First-principles data

## GaTlSSe, 2D sheet
PBE+D4 results
remark: doubtful
ionization potential: 5.01 eV

## SnGeSb$_4$Te$_8$, 2D sheet, uniaxial ε = -1% along the shortest lattice translation
GGA-PBE results
ionization potential: 4.71 eV

## SnSb2Te4, sheet, +3% biaxial strain in its plane
GGA-PBEsol results
ionization potential: 5.10 eV

## WS$_2$, 2D sheet
HSE03 results
ionization potential: 5.97 eV

## ScCl$_3$, 2D sheet
LDA+U results
ionization potential: 8.20 eV

## AuCl, 2D sheet, +0.5% in-plane biaxial strain
PBE+D3 results
ionization potential: 5.70 eV

## PbSiAs$_2$, 2D sheet
rSCAN results
remark: doubtful
ionization potential: 4.09 eV

## GeP, sheet, +0.5% biaxial strain in its plane
r²SCAN results
ionization potential: 5.89 eV

## SnSSe, 2D sheet
GGA-PBEsol results
remark: doubtful
ionization potential: 6.12 eV

## Bi3ScSe3Te3, sheet
GGA-PBE results
remark: doubtful
ionization potential: 5.79 eV

## SnScSbS$_4$, 2D sheet
r²SCAN results
remark: doubtful
ionization potential: 5.37 eV

## Al$_4$N$_3$Cl$_3$, 2D sheet
HSE06@PBE results
remark: doubtful
ionization potential: 7.16 eV

## MoSeTe, 2D sheet
GGA-PBEsol results
remark: doubtful
ionization potential: 5.54 eV

## MoSSe, 2D sheet, +2% in-plane biaxial strain
vdW-DF-cx results
remark: doubtful
ionization potential: 5.26 eV

## Ge2SeTe, sheet, +1.5% biaxial strain in its plane
r2SCAN+rVV10 results
ionization potential: 4.55 eV

## GeS, sheet, +2.4% uniaxial strain in its plane, at right angles to a shortest lattice vector
LDA results
ionization potential: 4.83 eV

## SnGePCl, 2D sheet, +2.25% in-plane biaxial strain
rev-vdW-DF2 results
ionization potential: 6.03 eV

## FeMnCl$_4$, 2D sheet
PBEsol+U results
ionization potential: 6.97 eV

## BiIn2SbTe6, sheet
GGA-PBEsol results
remark: doubtful
ionization potential: 5.25 eV

## ZrSSe, 2D sheet
RPBE results
ionization potential: 5.76 eV

## Sb$_2$Ge$_3$O$_9$, 2D sheet, +1% in-plane uniaxial strain perpendicular to the shortest lattice vector
GGA-PBEsol results
ionization potential: 6.44 eV

## CoSBr, sheet
rev-vdW-DF2 results
ionization potential: 5.88 eV

## AlBCO, 2D sheet
GGA-PBEsol results
remark: doubtful
ionization potential: 4.47 eV

## MgCdCl4, two-dimensional crystal, in-plane strain: +0.8%, biaxial
RPBE results
ionization potential: 8.08 eV